At the HSE06-D3(BJ)//r2SCAN+rVV10 level, the reaction Ge-H* + WF6 → Ge-WF5* + HF (ligand exchange on a hydrogen-ended surface) on Ge(111) whose outermost Ge atoms each hold one H (1.25 nm² supercell) (remark: not checked against measurements; its electronic state is in doubt) shows an activation barrier from the adsorbed state of 1.64 eV and a maximum uphill energy along the full pathway through desorption, from any state to any later one of 1.64 eV.
According to RPBE//r2SCAN+rVV10, the reaction Ga(CH3)3(g) → Ga(CH3)2* + CH3* (dissociative adsorption) at the two atoms of one dimer (bare As and bare As) on clean InAs(001)-β2(2×4) (top-layer dimer, 2.96 nm² cell) (remark: r2SCAN+rVV10 missed its lab check on barriers) has an activation barrier from the adsorbed state of 1.23 eV, an E_TS − E(separated reactants) of 1.40 eV, an activation energy of the reverse reaction of 1.73 eV and an overall barrier height, largest energy difference between any state and a later, higher one of 1.40 eV.